DFT results

## VFe2 intermetallic [I4/mmm]
revTPSS results
remark: doubtful
formation enthalpy: -0.14 eV/atom

## zinc difluoride (ZnF2) [R-3m]
r2SCAN+D3(BJ) results
formation enthalpy: -2.51 eV/atom
experimental value: ZnF2 (P42/mnm): formation enthalpy = -764.4 kJ/mol (298 K, fluorine bomb calorimetry)